crystal	symmetry	case	theory	result
Cu2CdSi0.125Ge0.875S4	Pmn21	randomly substituted solid solution	r2SCAN meta-GGA	average silicon–sulfur nearest-neighbour (NN) separation 2.15 Å; average germanium–sulfur nearest-neighbour (NN) separation 2.25 Å
NaCl-type CaSe	-	substitutional Mn impurity at the Ca site	r²SCAN+rVV10 with HSE06 band edges	spectral width of the emission at T = 300 K (e⁻ capture, initial q = +1) 0.42 eV